First-principles data

Q: What does r2SCAN give for Cu substituting for Ge in ilmenite-type ZnGeO3 (R-3) (1 in 8)?
A: The cell length a is 4.968 Å, the cell parameter along the c axis is 13.82 Å, the mean distance between the dopant and its 6 nearest neighbours is 1.941 Å and the atomic volume change ΔΩ/Ω0 is -0.164 %.

Task: estimate the PBEsol result for the (110) surface plane of CaSr4Te5 (I4/mmm, no. 139) (13.1 Å thick film).
Answer: electron affinity χ 2.87 eV

Q: What does r2SCAN give for Co3ZnTe4O12 (P-1, no. 2) (remark: not the ground state)?
A: The heat of formation is -1.13 eV atom⁻¹.

Task: estimate the r2SCAN result for a neutral missing copper atom (V_Cu) in AlCu2Pt2 (R-3m, no. 166) (supercell of 35 atoms).
Answer: average DOS within approximately ±0.4 eV of the Fermi level 0.561 states/eV per atom

Q: What does HSE06 give for a neutral missing sulfur atom (V_S) (site 1 of 3) in Zn3Mg2S3Te2 (R3m, no. 160) (supercell of 30 atoms)?
A: The theoretical largest Eg near the Fermi energy is 1.355 eV and the theoretical energy gap between occupied and unoccupied states is 1.355 eV.

Task: estimate the rVV10 result for InSb5Te9 (Cm).
Answer: average DOS within approximately ±0.4 eV of the Fermi level 0.243 states/eV per atom

Q: What does r2SCAN give for a silicon atom occupying an aluminum lattice site (Si_Al) (site 2 of 3) in Al6Ga2Sr (P4/mmm, no. 123) (site fraction 1/24)?
A: The cell length a is 4.140 Å, the cell parameter along the c axis is 9.781 Å, the mean distance between the dopant and its 12 nearest neighbours is 2.872 Å and the atomic volume change ΔΩ/Ω0 is -0.372 %.

Q: What does HLE17 give for a nitrogen atom occupying an oxygen lattice site (N_O) in cesium plutonyl chloride (C2/m, no. 12) (25% N doping)?
A: The M_tot per cell is 4.999 μB and the maximum spin magnetic moment on a single atom is 3.547 μB.

Q: What does r²SCAN+D3(BJ) give for a cadmium atom occupying an indium lattice site (Cd_In) (site 2 of 2) in ε-indium monoselenide (site fraction 1/16) (remark: doubtful)?
A: The ΔE_sub is 0.85 eV.

Q: What does HSE06 give for ZnMg2O3 (P2/m, no. 10)?
A: The cell volume per atom is 9.5 Å^3/atom.

Q: What does HISS give for NiLi2KO2 (I4/mmm, no. 139) (remark: doubtful)?
A: The theoretical VBM–CBM gap is 4.19 eV.

Task: estimate the PBEsol result for a gallium atom occupying a tin lattice site (Ga_Sn) (site 2 of 3) in Sn4IrNi3La2 (C222, no. 21) (site fraction 1/12).
Answer: cell length a 6.235 Å, lattice parameter b 6.238 Å, cell parameter along the c axis 10.26 Å, mean distance between the dopant and its 4 nearest neighbours 2.458 Å and atomic volume change ΔΩ/Ω0 -1.144 %